Computed values

Crystal  Symmetry  Case  Theory  Result
ScAgSe2  P3m1, No. 156  (01-12) slab  r²SCAN  surface energy 0.38 J/m2
RhH3  C2/m, No. 12  -  r2SCAN+rVV10  ρ 6.53 g cm⁻³; decomposition energy (negative if stable) 55 meV atom⁻¹; crystal binding energy relative to isolated atoms 3.18 eV/atom; density of states at the Fermi level 0.16 per eV per atom
SeO2  P41212, No. 92  -  HSE06, on the structure from r2SCAN+rVV10  high-frequency dielectric constant (HSE06) 4.44
rock salt ZnS  Fm-3m, No. 225  -  HSE  total magnetic moment per atom 0.00 μ_B/atom